Simulation summary

HSE06 on r2SCAN+rVV10 geometries run on calcium and tantalum co-doped GaN, hexagonal BN-like polymorph with planarity enforced, 25% and 12.5% of cation sites respectively, zero stress, one Ga30Ca12Ta6N48 special quasirandom structure (SQS) (remark: not checked against measurements) finished: energy relative to the wurtzite phase = 232.8 meV per formula unit
r2SCAN+rVV10 run on InCp adsorbed on amorphous InGaZnO4 with 6.9 OH per nm², 0.86 intact molecules per nm² (remark: not checked against measurements; partly dissociated, with a bond stretched by over 18%; one small patch, and a learned potential made the glass; the surface is metastable, as it has a lower form) finished: electronic adsorption energy ΔE_ads, exothermic negative = -1.03 eV
r2SCAN+rVV10 run on monolayer SnTe (SnS type), at +4% strain along the armchair axis with the other axis held, uniform polarization reversal at fixed lattice, at the transition state (remark: not checked against measurements) finished: shortest Sn–Te interatomic distance for Sn with 5 neighbours = 2.88 angstrom, longest Sn–Te contact around Sn in 5-fold coordination = 3.45 angstrom
rev-vdW-DF2 run on the reaction Ta(N(CH3)2)3(NH3)* → Ta(N(CH3)2)2(NH3)* + N(CH3)2* on N-terminated ε-TaN(10-11) (remark: this method missed its lab check) finished: energy barrier for the surface reaction from the adsorbed initial state = 0.44 eV
r2SCAN+rVV10 run on HfO2 with the monoclinic P21/c structure and 3.12% cationic substitution by Si, zero stress, one Hf31SiO64 special quasirandom structure (SQS) finished: average transverse effective charge Z*_T of Si = 4.33 e, average transverse effective charge Z*_T of Hf = 5.12 e, average transverse effective charge Z*_T of O = -2.55 e
r²SCAN run on F on O's site in a stack of amorphous HfO2 between TiN(001) electrodes, 2.0 Å from the terminating plane of the electrode at interface 1, local bonding 2 Hf + 1 Ti, density per area 8.6×10¹³ cm⁻² (remark: one site in one model) finished: change in the electrode's Bader electron count caused by the defect = 0.46, nearest-neighbor distance of the F atom, to Hf = 2.14 angstrom, Bader charge on F = -0.81 e
PBEsol ΔSCF on r2SCAN+rVV10 geometries run on amorphous SiO2 surface with Si-CH3 species at an areal density of 4.1 nm⁻², surface C atom (bonded to 3 H, and to Cl of the adsorbate; 0.9 Å below the adsorbate-free surface's top heavy atom) beside reacted Cl2 (split into CH3Cl (with CH3 from the slab, with no bond to the surface) and Cl (on Si)), adsorbed at a surface density of 0.69 × 10¹⁴ per cm² (remark: its lab check passed, but had no case like this; one small patch, and a learned potential made the glass; other products may be lower) finished: C 1s BE (vs. E_vac of the adsorbate-free surface, one-point calibration to experiment) = 291.08 eV
LDA on r2SCAN+rVV10 geometries run on polar orthorhombic Pca2₁ HfO2 with La on an Hf site paired with a vacant O site at the 180° domain wall on (100), tetragonal order retained and polar layers in registry across the DW, defect charge +1, sites (0, 0, 0) and (0.25, -0.25, 0.25) of the nonpolar reference cell, O site coordination 3, 1 pair/51 Å² of DW, DW propagation by intra-tetrahedral O displacement (remark: not checked against measurements; depends on the cell's width) finished: energy barrier for moving the defect-free domain wall over the same wall area = 0.316 eV
transition-state theory with Eckart tunneling on r2SCAN-D4//ωB97X-D3(BJ) run on gas-phase ligand exchange Hf(N(CH3)2)4 + BH3 → HfH(N(CH3)2)3 + BH2N(CH3)2 (remark: not checked against measurements; in ωB97M-V at 300 °C it's limited by collisions, so only an upper bound; overstated, as the saddle lies below the reactants; the pair may be trapped as a complex) finished: log₁₀ of the second-order rate constant (cm³ molecule⁻¹ s⁻¹) in the infinite-pressure limit at 100 °C = -9.2, log₁₀ of the second-order rate constant (cm³ molecule⁻¹ s⁻¹) in the infinite-pressure limit at 200 °C = -9.2, log₁₀ of the second-order rate constant (cm³ molecule⁻¹ s⁻¹) in the infinite-pressure limit at 300 °C = -9.1, log₁₀ of the second-order rate constant (cm³ molecule⁻¹ s⁻¹) in the infinite-pressure limit at 400 °C = -9.1
r2SCAN+rVV10//rev-vdW-DF2 run on reaction Al(CH3)3* + CuCl* → Al(CH3)3Cl* + Cu* on Cu(111) (remark: the same calculation in rev-vdW-DF2 missed its lab check; the path may rise further; a lower minimum lies just before the saddle; only an estimate, as no saddle converged; the top lies below the separated reactants or products) finished: E_TS − E_IS, with the reactants adsorbed separately as the initial state = 0.17 eV
ωB97M-V//ωB97X-D3(BJ) run on the gas-phase dissociative ionization e⁻ + NHCl2 → NHCl + Cl⁺ + 2 e⁻ (remark: not checked against measurements) finished: thermodynamic threshold energy at 0 K = 15.01 eV
r2SCAN with semicore states run on amorphous multicomponent oxide with In, Ga and Zn cations in a mole ratio of 2:3:1, Ga atom (bonded to 5 O at 1.87 to 2.17 Å), quenched, defect-free, sample ID 2 (remark: such values missed their lab check; a learned potential made the glass) finished: NQCC C_Q for Ga-71 = 20.7 MHz